harmonic transition-state theory on RPBE//rev-vdW-DF2 predicts that the α-hydrogen elimination Ru(C2H5)Cp(CO)2* → Ru(CH3CH)Cp(CO)2* + H* over Ru(0001) precovered with 7.5 NH per nm² (1.59 nm² cell) (remark: the layer has a lower arrangement that the search missed; only an estimate, as no saddle converged; may be too fast, as any rise to the separated fragments isn't counted) has a log10 of the probability of reaction per impinging gas molecule at 300 °C, provided the layer does not block it of -22.7.